Simulation summary

According to rev-vdW-DF2, Bi₂MgTe₄ (space group R3̄m, no. 166) has an atomic volume of 33 Å³/atom.

At the r2SCAN level, Ag₂CdGeTe₂Se₂ (space group C2, no. 5) shows an atomic volume of 29 Å³/atom.

According to r2SCAN, ruarsite (RuAsS) has an atomic volume of 16 Å³/atom.

According to r2SCAN, Ca2Ir2Si2B (space group C2/m) has an atomic volume of 18 Å³/atom.